Computed values

At the r2SCAN+rVV10 level, K3TaI2Cl6 (#12) shows a 3p orbital population per K atom (occupied states) of 6.0, a centre of gravity of the occupied K 3p states with respect to the top of the valence band of -12.86 eV, a 5d orbital population per Ta atom (occupied states) of 3.2, a 5p orbital population per I atom (occupied states) of 5.8, a centre of gravity of the occupied I 5p states with respect to the top of the valence band of -0.52 eV and a 3p orbital population per Cl atom (occupied states) of 5.4.